Simulation summary

At the r²SCAN+rVV10 with PBEsol's Born charges and ε∞ level, anatase TiO2:Sr,Ta (1 Sr and 2 Ta at Ti sites, 16-formula-unit cell) (lowest-energy configuration in the search, zero-stress geometry, symmetry C2, a ≤ b along the parent anatase axes, single-domain crystal at constant strain, 0 K) (remark: this method missed its lab check) shows a mean static relative permittivity of 40.8, a total (electronic + ionic) dielectric constant along a of 48.3, an εb(0) of 48.3 and a static relative permittivity along the c axis of 25.8.